Calculated properties

| Compound | Case | Theory | Remark | Result |
|---|---|---|---|---|
| Y- and V-codoped o-ZrO2 (Pca2₁), Y at 9.38% and V at 9.38% of the cation sublattice | cell relaxed to zero stress, single Zr26Y3V3O64 SQS, all units switched together through Pbcm, oxygen penetrating the cation planes | r2SCAN+rVV10 | the polar phase is strongly distorted | saddle-point volume per cation site 33.06 Å3; calculated band gap (at the transition state) 2.13 eV |
| Pbca-ZrO2 (antipolar orthorhombic polymorph) | in-plane cell vectors of the polar phase's (011) plane scaled by 0% biaxial strain, own orientation of lowest energy | r2SCAN+rVV10 | - | volume/cation 33.73 Å3; half the trace of the in-plane stress tensor (tensile positive) 0.9 GPa |
| (Mg, W) co-doped layered hexagonal AlN with 6.25% Mg and 2.08% W on the cation sites, layers held flat | unstressed, disorder represented by a single Al44Mg3WN48 quasirandom cell | r2SCAN+rVV10 | - | volume/cation 19.73 Å3; c/a 1.256 |
| wz-ZnO:Li,B with 4.17% Li and 4.17% B as percentages of all cation sites | 0 GPa, one Zn44Li2B2O48 quasirandom supercell, lowest of the unconstrained ferroelectric switching paths found, 48 formula units | r2SCAN+rVV10 | - | saddle-point volume per cation site 23.04 Å3; c/a ratio at the transition state 1.605; calculated band gap (at the transition state) 1.30 eV |
| zinc blende ZnS doped with 4.17% Ca on the cation sites | unstressed, disorder represented by a single Zn46Ca2S48 quasirandom cell | r2SCAN+rVV10 | - | volume/cation 39.46 Å3 |
| hexagonal wurtzite Al0.75Sc0.25N with a cation-site Be fraction of 8.33% and an anion-site O fraction of 8.33% | fully relaxed, one Al32Sc12Be4N44O4 SQS, uniform switching through the layered hexagonal (P6_3/mmc) structure | r2SCAN+rVV10 | - | saddle-point volume per cation site 20.92 Å3; c/a ratio at the transition state 1.288; calculated band gap (at the transition state) 2.34 eV |
| wurtzite ZnO containing 8.33 at.% cadmium relative to total cations | (0001) layer, +2% biaxial strain, one quasi-random Zn44Cd4O48 structure, lowest polarization-inversion path found with no constraint on the path, 48 formula units | r2SCAN+rVV10 | - | saddle-point volume per cation site 24.57 Å3; c/a ratio at the transition state 1.548; calculated band gap (at the transition state) 1.06 eV |
| (Li, Y) co-doped layered hexagonal ZnO with 4.17% Li and 4.17% Y on the cation sites, layers held flat | unstressed, disorder represented by a single Zn44Li2Y2O48 quasirandom cell | r2SCAN+rVV10 | - | volume/cation 22.77 Å3; c/a 1.304 |